Computed values

With r2SCAN+rVV10, we obtain for a wurtzite Al0.67Sc0.33N(0001) film sandwiched between two Mo(110) electrodes under short-circuit boundary conditions (8 cation planes thick, ordered alloy with zigzag chains of the rarer cation, bcc Mo strained to fit the film, single domain, with 1/3 F added for each outermost cation at its top interface, polarized toward the top interface) (remark: not checked against measurements) an E_⊥ in the film (normal to the film plane, negative if opposing P) of 2.1 MV/cm.
Calculations on B at a vacancy trap on the Au sublattice of AuAl2 (No. 225) with r2SCAN+rVV10 on rescaled r2SCAN geometries (remark: not checked against measurements; the lowest interstitial has a host atom off its site, which may take a high barrier to reach) yield a log₁₀(N_vac/N_host) for a trapped B fraction of 0.5 at T = 100 °C of -51.2, a log₁₀(N_vac/N_host) for a trapped B fraction of 0.5 at T = 400 °C of -28.3 and a log₁₀(N_vac/N_host) for a trapped B fraction of 0.5 at T = 800 °C of -17.6.
With optB88-vdW//rev-vdW-DF2, we obtain for the surface reaction Al(CH3CH(CH2)CH3)Cl(ads) → AlCl(ads) + CH3CH(CH2)CH3(ads) on aluminum-terminated Ni2Al3(10-11) (remark: this method puts whole depositions too far uphill) an energy of reaction with all species adsorbed separately of -0.39 eV.
With ωB97X-D3(BJ), we obtain for the reactant complex of the gas-phase ligand exchange W((CH3)3CN)2(N(CH3)2)2 + SiH2Cl2 → W((CH3)3CN)2(N(CH3)2)Cl + SiH2ClN(CH3)2 (multiplicity: singlet) an interatomic distance R(W-N) for the bond cleaved during the reaction of 2.13 Å, a Mayer bond order (MBO) of the W–N bond cleaved during the reaction of 0.60, an interatomic distance R(Si-Cl) for the bond cleaved during the reaction of 2.12 Å, a Mayer bond order (MBO) of the Si–Cl bond cleaved during the reaction of 0.92, a d(W–Cl) for the bond formed by the reaction of 2.96 Å and a Mayer bond index of the W-Cl bond that the reaction creates of 0.24.
Calculations on (10-10) cleavage with Zn replacing Al atoms at the fracture plane in AlN (No. 186) (wurtzite (B4), planar density of Zn: 1.62 at./nm² (1 per 4 planar primitive cells), electrically neutral cell, cut through the 1.79 Å interlayer gap, termination: Al and N on both sides, Zn on the relaxed post-cleavage surface) with DFT-r2SCAN yield a Bader charge on Zn of 1.08 e, a nearest Zn–N separation of 1.927 Å, a height of zinc relative to the outermost substrate atom of -0.11 Å and a Zn magnetic moment of 0.03 μB.
With DFT-r2SCAN, we obtain for an O atom (bonded to 1 In and 2 Ga; 2.51 Å from the defect) at an O vacancy holding one H (charge -1; as H on metal; the missing O was bonded to 1 In, 1 Ga and 1 Zn; nearest metals Ga at 1.5 Å, Zn at 1.7 Å, In at 2.3 Å, Zn at 3.0 Å and Zn at 3.3 Å) in InGaZnO4 in a low-density amorphous state at 5.24 g/cm³ (remark: such values missed their lab check; a learned potential made the glass; it may ionize in a larger cell; metals trap two of the electrons, and in HSE06 such forms are almost never as stable as charge +1) an electric quadrupole coupling constant C_Q of the O-17 nucleus of 6.08 MHz and a η_Q of 0.27.
With DD-r2SCAN, we obtain for F on C's site next to Si on C's site in 4H-SiC (P63mc) (in its lowest form at each charge) (remark: not checked against measurements) a lowest eigenvalue of the elastic dipole tensor in charge state 0 (positive for lattice expansion) of 8.6 eV, an intermediate eigenvalue of the elastic dipole tensor in charge state 0 (positive for lattice expansion) of 32.0 eV and an elastic dipole tensor, max. principal value (q = 0, > 0 for expansion) of 49.3 eV.
With r2SCAN + Landauer transport, we obtain for the C54 TiSi2 (113) twin boundary with Mo substituting for Si (2.79 nm⁻² solute, setting a < b < c) (remark: this method missed its lab check on pure metals' clean boundaries; may not be converged) a solute contribution to the specific grain boundary resistance of 0.13 fΩ m², an area-normalized resistance of 1.80 fΩ m², a ⟨R⟩, average electron reflection probability of 51.9 % and a G/A (Landauer) of 0.2888 ×10¹⁵ S/m².
Calculations on substitutional Ni on the Ru sublattice at the Σ7 (321)/[-111] STGB in CsCl-type RuAl (one segregated atom for every 1.00 nm² of boundary) with RPBE (remark: not checked against measurements) yield a lowest segregation energy, referenced to a substitutional site in bulk RuAl (negative values favour segregation) of -0.45 eV.
Calculations on gaseous Si3Cl8 (name: octachlorotrisilane) with binary-encounter-Bethe (BEB) theory on G0W0 levels//ωB97X-D3(BJ) (remark: not checked against measurements) yield a position of the maximum in the electron ionisation cross-section of 68 eV.
With r2SCAN ΔSCF on r2SCAN+rVV10 geometries, we obtain for an N atom (in a molecule with no bond to the surface; bonded to 2 H and C; accepting an H bond from O, donating an H bond to O) of intact adsorbed BuNH2 on hydroxyl-covered (0001) face of alpha-Al2O3 bearing 15.3 bridged OH groups per square nanometre (surface coverage 0.73 nm⁻²) (remark: not checked against measurements) a core-level N 1s binding-energy shift (relative to N bonded to 2 H and C in gaseous BuNH2) of -0.89 eV, an initial-state part of the N 1s shift (relative to N bonded to 2 H and C in gaseous BuNH2) of 0.23 eV and a final-state (screening) part of the N 1s shift (relative to N bonded to 2 H and C in gaseous BuNH2) of -1.12 eV.
With DFT-r2SCAN, we obtain for wurtzite GaN alloyed with Ca and Sn at 16.7% and 16.7% of the cation sites, respectively (cell relaxed to zero stress, single Ga32Ca8Sn8N48 SQS, lowest-energy polarization inversion path found with no imposed uniformity, 48 f.u.) (remark: not checked against measurements) a ferroelectric switching energy barrier of 77.1 meV per formula unit.